DFT results

Lu$_{3}$Si$_{5}$ on top of Si(111), with S segregated at the interface was studied in r2SCAN with HSE06 band edges (remark: this method failed its lab check), where its Schottky barrier Φ$_{n}$ equals 0.20 eV and its Schottky barrier Φ$_{p}$ equals 0.91 eV.
Nb$_{3}$Pt on top of 3C-SiC(001) was studied in r2SCAN with HSE06 band edges (remark: this method failed its lab check), where its Schottky barrier Φ$_{n}$ equals 0.46 eV and its Schottky barrier Φ$_{p}$ equals 1.76 eV.
Sc$_{0.8}$Ti$_{0.2}$O$_{1.6}$/InP was studied in r2SCAN with hybrid band edges (remark: a learned potential made the glass; this method failed its lab check), where its electron barrier height equals 2.219 eV and its hole barrier height equals 1.988 eV.
a PdSb$_{2}$(110) contact to MgS(100) was studied in r2SCAN+rVV10 with HSE06 band edges (remark: this method failed a lab check: a barrier's change between two metals on one substrate), where its Schottky barrier Φ$_{n}$ equals 2.06 eV and its Schottky barrier Φ$_{p}$ equals 1.77 eV.
Be$_{0.9}$Er$_{0.1}$O$_{1.05}$/Ge was studied in r2SCAN with hybrid band edges (remark: a learned potential made the glass; this method failed its lab check; 4f levels left out), where its electron barrier height equals 3.833 eV and its hole barrier height equals 3.253 eV.
Within r2SCAN with HSE06 band edges, Cr$_{3}$Ge on top of Cd$_{2}$SeTe(001) (remark: this method failed its lab check) is found to have a Schottky barrier Φ$_{n}$ of 0.19 eV and a Schottky barrier Φ$_{p}$ of 0.90 eV.
Hf$_{2}$Pd on top of ZnO(0001) was studied in r2SCAN with HSE06 band edges (remark: this method failed its lab check), where its Schottky barrier Φ$_{n}$ equals 0.14 eV and its Schottky barrier Φ$_{p}$ equals 2.36 eV.
Within r2SCAN+rVV10 with HSE06 band edges, Pt(001) on Zr-terminated SrZrO$_{3}$(010) is found to have a Schottky barrier Φ$_{n}$ of 2.46 eV.
Within r2SCAN with HSE06 band edges, Ru on top of BP(001) (remark: this method failed a lab check: a barrier's change between two contacts on one III–V crystal; this method failed a lab check: a barrier's change between two nitrides or other such compounds on Si or Ge) is found to have a Schottky barrier Φ$_{n}$ of 1.23 eV and a Schottky barrier Φ$_{p}$ of 0.72 eV.
a Ta$_{2}$N(11$\bar{2}$$\bar{1}$) contact to MnO$_{2}$(100) was studied in r2SCAN+rVV10 with HSE06 band edges (remark: this method failed a lab check: a barrier's change between two metals on one substrate), where its Schottky barrier Φ$_{n}$ equals 0.19 eV and its Schottky barrier Φ$_{p}$ equals 1.59 eV.
Within r2SCAN+rVV10 with HSE06 band edges, an AuSn(10$\bar{1}$0) contact to SrNb$_{2}$O$_{6}$(101) (remark: this method failed a lab check: a barrier's change between two metals on one substrate) is found to have a Schottky barrier Φ$_{n}$ of 0.31 eV and a Schottky barrier Φ$_{p}$ of 4.20 eV.
CoSi on top of AlN(000$\bar{1}$) was studied in r2SCAN with HSE06 band edges (remark: this method failed its lab check), where its Schottky barrier Φ$_{n}$ equals 0.97 eV and its Schottky barrier Φ$_{p}$ equals 4.64 eV.
a MgAg(100) contact to InAs(110) was studied in r2SCAN+rVV10 with HSE06 band edges (remark: this method failed a lab check: a barrier's change between two metals on one substrate), where its Schottky barrier Φ$_{n}$ equals -0.28 eV and its Schottky barrier Φ$_{p}$ equals 0.57 eV.
Within r2SCAN with HSE06 band edges, TaB2 on AlN(10-10) (remark: this method failed its lab check) is found to have a Schottky barrier Φ$_{n}$ of 2.43 eV and a Schottky barrier Φ$_{p}$ of 3.18 eV.
Within r2SCAN+rVV10 with HSE06 band edges, a HfSi$_{2}$(010) contact to rhombohedral GeTe(11$\bar{2}$0) (remark: this method failed a lab check: a barrier's change between two metals on one substrate) is found to have a Schottky barrier Φ$_{n}$ of 0.56 eV.
a ScSe(100) contact to B$_{4}$C(010) was studied in r2SCAN+rVV10 with HSE06 band edges (remark: this method failed a lab check: a barrier's change between two metals on one substrate), where its Schottky barrier Φ$_{n}$ equals 2.28 eV and its Schottky barrier Φ$_{p}$ equals 1.50 eV.
a TiIr$_{3}$(110) contact to MgAl$_{2}$O$_{4}$(110) was studied in r2SCAN+rVV10 with HSE06 band edges (remark: this method failed a lab check: a barrier's change between two metals on one substrate), where its Schottky barrier Φ$_{n}$ equals 3.59 eV and its Schottky barrier Φ$_{p}$ equals 3.68 eV.
Within r2SCAN with HSE06 band edges, HfRu on top of Ge(111) (remark: this method failed its lab check) is found to have a Schottky barrier Φ$_{n}$ of 0.51 eV and a Schottky barrier Φ$_{p}$ of 0.14 eV.
Si$_{0.9}$Y$_{0.1}$O$_{1.95}$/Ge was studied in r2SCAN with hybrid band edges (remark: a learned potential made the glass; this method failed its lab check), where its electron barrier height equals 4.234 eV and its hole barrier height equals 4.007 eV.
C$_{49}$-TiSi$_{2}$ on top of H-terminated diamond(001) was studied in r2SCAN with HSE06 band edges (remark: this method failed its lab check), where its Schottky barrier Φ$_{n}$ equals 4.38 eV and its Schottky barrier Φ$_{p}$ equals 0.91 eV.
IrO$_{2}$ on top of SiGe(110) was studied in r2SCAN with HSE06 band edges (remark: this method failed its lab check), where its Schottky barrier Φ$_{n}$ equals 0.34 eV and its Schottky barrier Φ$_{p}$ equals 0.69 eV.
IrO2 on Ge(110) was studied in r2SCAN with HSE06 band edges (remark: this method failed its lab check), where its Schottky barrier Φ$_{n}$ equals 0.21 eV and its Schottky barrier Φ$_{p}$ equals 0.45 eV.
Hf$_{2}$Pd on top of Si(111) was studied in r2SCAN with HSE06 band edges (remark: this method failed its lab check), where its Schottky barrier Φ$_{n}$ equals 0.30 eV and its Schottky barrier Φ$_{p}$ equals 0.82 eV.
Zn on top of AlSb(110) was studied in r2SCAN with HSE06 band edges (remark: this method failed a lab check: a barrier's change between two contacts on one III–V crystal; this method failed a lab check: a barrier's change between two nitrides or other such compounds on Si or Ge), where its Schottky barrier Φ$_{n}$ equals 0.98 eV and its Schottky barrier Φ$_{p}$ equals 0.59 eV.
Within r2SCAN+rVV10 with HSE06 band edges, a NiAl(110) contact to NiFe$_{2}$O$_{4}$(100) [spinel (110)] (remark: this method failed a lab check: a barrier's change between two metals on one substrate) is found to have a Schottky barrier Φ$_{n}$ of 1.04 eV and a Schottky barrier Φ$_{p}$ of 1.48 eV.
In the lab, Hf on SiC (6H) shows a Schottky barrier for electrons of 0.97 eV (n-type, I-V). Within r2SCAN with HSE06 band edges, Hf on top of 3C-SiC(001) (remark: this method failed its lab check) is found to have a Schottky barrier Φ$_{n}$ of 0.56 eV and a Schottky barrier Φ$_{p}$ of 1.67 eV.
Within r²SCAN, NiSi$_{0.5}$Ge$_{0.5}$(10$\bar{1}$) contact on Si$_{0.5}$Ge$_{0.5}$(111) with Sb at the Ge or Si site of the interface (areal density 1.88 × 10¹⁴ cm⁻²) (remark: a nearly equal site gives another shift; an idealized interface; this method failed its lab check) is found to have an electron barrier height of 0.30 eV and a hole barrier height of 0.30 eV.
Within r2SCAN with HSE06 band edges, YGa$_{2}$ on top of InAlAs$_{2}$(001) (remark: this method failed its lab check) is found to have a Schottky barrier Φ$_{n}$ of 0.14 eV and a Schottky barrier Φ$_{p}$ of 1.22 eV.
Within r2SCAN+rVV10 with HSE06 band edges, Pnma Cr3C2(001) on R-3 CaSnO3(10-14) (remark: this method failed a lab check: a barrier's change between two metals on one substrate) is found to have a Schottky barrier Φ$_{n}$ of 0.16 eV and a Schottky barrier Φ$_{p}$ of 4.64 eV.
Within r2SCAN+rVV10 with HSE06 band edges, Pt$_{3}$Sn(111) on ZrSiO$_{4}$(101) is found to have a Schottky barrier Φ$_{n}$ of 3.31 eV.
Within r2SCAN with hybrid band edges, Ba$_{0.8}$Ge$_{0.2}$O$_{1.2}$/GaSb (remark: a learned potential made the glass; this method failed its lab check) is found to have an electron barrier height of 1.635 eV and a hole barrier height of 2.52 eV.
Ag(111) on CaF$_{2}$(111) was studied in r2SCAN+rVV10 with HSE06 band edges, where its Schottky barrier Φ$_{n}$ equals 3.81 eV.